Calculated properties

RhO2F6 (P-1), at 8 GPa by MACE-MPA-0+D3(BJ) (machine-learned potential) => lowest optical phonon at the zone centre (negative if imaginary) 77.38 cm⁻¹
Ni2CoGa (F-43m) by DFT-r2SCAN => lowest optical phonon at the zone centre (negative if imaginary) 201.6 cm⁻¹
Ca2CoRh3 (R-3m) by PET-OMat-S (machine-learned potential) => lowest optical phonon at the zone centre (negative if imaginary) 86.65 cm⁻¹
Au8F6S (R-3) by DFT-PBEsol => lowest optical phonon at the zone centre (negative if imaginary) 12.27 cm⁻¹
Ag2HgSe4Si (I-42m), +6.75% shear strain between [110] and [001] by DFT-PBEsol => lowest optical phonon at the zone centre (negative if imaginary) 14.83 cm⁻¹
wurtzite gallium phosphide, at 1.5 GPa by DFT-PBEsol => lowest optical phonon at the zone centre (negative if imaginary) 71.74 cm⁻¹, mean electronic relative permittivity 10.28, long-wavelength refractive index (mean over directions) 3.205; vs experiment: GaP (F-43m) at ambient pressure: refractive index 3.31 (visible); GaP (cubic, F-43m) at ambient pressure: electronic permittivity 9.1
Hg4Mg2Se5Te (P3m1), on the lattice of Mg2Cd4Se5Te by PET-OMat-S (machine-learned potential) => lowest optical phonon at the zone centre (negative if imaginary) 15.52 cm⁻¹
cobalt diboride (P63/mmc), on the lattice of RuB2 by DFT-PBEsol => lowest optical phonon at the zone centre (negative if imaginary) 188.2 cm⁻¹